Crystal	Method	Remark	Reaction energy (each species adsorbed separately) [eV]
the reaction CH2CH* → CH2* + CH* on Mo/Si-terminated tetragonal MoSi2(110)	RPBE//rev-vdW-DF2	not checked against measurements	-0.51
the reaction HfH(cyclo[CCHCHCHCH])(Cp)* → HfH(cyclo[CCHCHCHCH])* + (Cp)* on Hf/N-terminated HfN(100)	RPBE//rev-vdW-DF2	this method puts whole depositions too far uphill	0.55